Simulation summary

- the reaction RuF5* + B* → RuF4* + BF* on Ru(0001): rev-vdW-DF2 (remark: further bonds break past the saddle) d(Ru–F) at the transition state for the bond being cleaved 2.05 Å, F–B distance in the transition state, forming bond 2.03 Å, absolute value of the transition-state imaginary frequency, frozen slab 149 cm^-1, q_Bader(ads) at the TS -1.24 e, ZPE(TS) − ZPE(reactant state) -0.02 eV